PBEsol ΔSCF on r²SCAN+rVV10 geometries run on α-cristobalite SiO2(101) with 4.9 single silanols per nm², C atom (in C4H9O2Sb; bonded to 3 H and C; one of 2 alike) of the adsorbed product of the step O-Sb(OEt)2* + H → O-Sb(OEt)(OCHMe)* + H2 (earlier: Sb(OEt)3 binds at O-H and loses OEt as EtOH), coverage 0.61 per nm² (remark: its lab check passed, but had no case like this; the product may have lower forms; less sure, as electrons probably drifted into a level that the hole pulls down) finished: core-level C 1s binding energy (from the vacuum level of the adsorbate-free surface, calibrated to one measured line) = 290.33 eV